Simulation summary

| crystal | case | functional | remark | shortest H-Sc distance from the solute [angstrom] | shortest H-O distance from the solute [angstrom] | Bader charge on the H solute atom [e] | V_Voronoi of the H solute [Å³] |
|---|---|---|---|---|---|---|---|
| Al3Sc(111)/α-quartz SiO2(0001) CSL heterointerface (O-terminated SiO2) with interstitial H | optimal segregation site, A = 0.87 nm² per solute, coincidence lattice of 3:4 surface meshes, azimuthal rotation 30°, SiO2 strained by 1.7% and 1.7% | r2SCAN | an idealized interface, with no sites tried inside the SiO2; the partner has distorted; a lower structure may exist | 1.95 | 2.62 | -0.65 | 15.5 |